{"formula": "SrU2O6", "sg": "P3_112", "case": "no spin", "xc": "r2SCAN meta-GGA", "volume [Å³/atom]": 13.2}
{"formula": "HfIrSi", "sg": "P-62m", "xc": "r2SCAN meta-GGA", "net moment [μB/atom]": 0.00}
{"formula": "Cr2PtAu", "sg": "Cmmm", "xc": "GGA-PBE", "largest atomic moment [μB]": 2.99, "magnetisation [T]": 0.00, "size of the spin polarisation at Fermi level [%]": 0.0, "lead of parallel spins over the best other order [meV per magnetic atom]": -505}
{"formula": "MoRe2Se4", "sg": "P-1", "xc": "HSE06 hybrid DFT", "computed band gap [eV]": 1.80}
{"formula": "1:2 ordered perovskite Ba3MgTa2O9", "xc": "r2SCAN meta-GGA", "net moment [μB/atom]": 0.00}
{"formula": "Ca2IrH5", "sg": "I4mm", "xc": "r2SCAN meta-GGA", "net moment [μB/atom]": 0.00}
{"formula": "K2TlSb", "sg": "P6_3/mmc", "xc": "r2SCAN meta-GGA", "net moment [μB/atom]": 0.00}
{"formula": "TlAgMnTe2", "sg": "I-4m2", "xc": "r2SCAN+rVV10", "energy of formation [eV/atom]": -0.37}